Computed values

| Crystal | Symmetry | Case | Functional | Result |
|---|---|---|---|---|
| HfZrSiP | P-6m2, No. 187 | - | PET-MAD-S 1.6 (machine-learned potential) | V/N 19.0 Å^3/atom |
| NaBrF2 | R-3m, No. 166 | P = 10 GPa | hybrid DFT (HSE06) | theoretical E_gap 2.52 eV |